{"compound": "orthorhombic Hf4RhPd", "space_group": "#65", "method": "GGA-PBEsol", "cell volume per atom [Å^3/atom]": 18}
{"compound": "triclinic Cs2AuCuTeSe", "space_group": "#1", "method": "r²SCAN", "cell volume per atom [Å^3/atom]": 41}
{"compound": "cubic MgZrPd2", "space_group": "#225", "method": "EAM (force field)", "cell volume per atom [Å^3/atom]": 18}
{"compound": "tetragonal Nb2VC2", "space_group": "#127", "method": "PET-MAD-S 1.6 (machine-learned potential)", "cell volume per atom [Å^3/atom]": 11}
{"compound": "FrMnBr3", "space_group": "P63/mmc", "method": "HSE", "remark": "not the ground state", "cell volume per atom [Å^3/atom]": 35}
{"compound": "tetragonal TiNiSi2", "space_group": "#129", "method": "r²SCAN", "cell volume per atom [Å^3/atom]": 13}
{"compound": "tetragonal MgTi", "space_group": "#129", "method": "PET-OMat-S (machine-learned potential)", "cell volume per atom [Å^3/atom]": 20}
{"compound": "tetragonal Ta4VMo", "space_group": "#139", "method": "N12", "cell volume per atom [Å^3/atom]": 17}